DFT results

1. first transition state for cleavage of the Si–O bond in the SiO₂ cluster model Si(OSiH₃)F₂-OSiH₃ by HF₂⁻ in aqueous solution, 4 further explicit waters, etchant at 1 mol/L, associative path; at this point: Si-F forms: ωB97M-V/SMD//B3LYP-D4 WBI(Si–O_leaving) 0.75, intrinsic atomic orbital partial charge on the central silicon atom 2.03 e, IAO-derived partial atomic charge on the O being displaced -1.01 e, forming-bond Si–F Wiberg index 0.16
2. an O vacancy near the interface of orthorhombic HfO2(100) on amorphous SiO2, 5.9 Å into the amorphous SiO2 from interface 2, at a site bonded to 2 Si: HSE (remark: one site in one model; this method missed its lab check) one third of the trace of the 29Si hyperfine tensor A, atom with the most spin, charge state +1 -268.3 MHz